First-principles data

[r²SCAN with HSE06 band edges] delafossite LaCuO2 (space group R-3m), Cu self-interstitial (Cu_i), growth conditions most conducive to defect formation (remark: further charges may be stable): charge-state +1 formation energy (EF at the VB maximum) = -0.51 eV, charge-state 0 formation energy (EF at the VB maximum) = 2.19 eV, charge-state -1 formation energy (EF at the VB maximum) = 5.00 eV
[r²SCAN with HSE06 band edges] Bi2Pt2O7 (space group Fd-3m), Bi vacancy (V_Bi), at the chemical potentials of the host's decomposition phases: charge-state 0 formation energy (EF at the VB maximum) = 3.64 eV, charge-state -1 formation energy (EF at the VB maximum) = 3.66 eV, charge-state -2 formation energy (EF at the VB maximum) = 3.79 eV, charge-state -3 formation energy (EF at the VB maximum) = 3.98 eV
[r²SCAN+rVV10 with HSE06 band edges] Cs2ZnAt4 (space group P2_1/m), At vacancy (V_At), 4f site at (0.45, 0.51, 0.71), at the chemical potential limit giving the lowest defect formation energy: charge-state +1 formation energy (EF at the VB maximum) = -0.60 eV, charge-state 0 formation energy (EF at the VB maximum) = 1.56 eV, charge-state -1 formation energy (EF at the VB maximum) = 3.72 eV
[r²SCAN+rVV10 with HSE06 band edges] Cu2MoSe4 (space group P-42m), Se vacancy (V_Se), growth conditions most conducive to defect formation: charge-state +1 formation energy (EF at the VB maximum) = 2.55 eV, charge-state 0 formation energy (EF at the VB maximum) = 2.77 eV, charge-state -1 formation energy (EF at the VB maximum) = 4.40 eV